Calculated properties

[r2SCAN] YSi₅ [P4̄m2]: magnetic moment = 0.00 Bohr magnetons per atom
[HSE06+D3] ScSn2SbS6 [Pc]: magnetic moment = 0.00 Bohr magnetons per atom